{"compound": "Ge₃Nb₂Zr₃", "space_group": "P6₃/mcm", "method": "r2SCAN, from the Fermi surface", "mean plasma frequency [eV]": 2.56}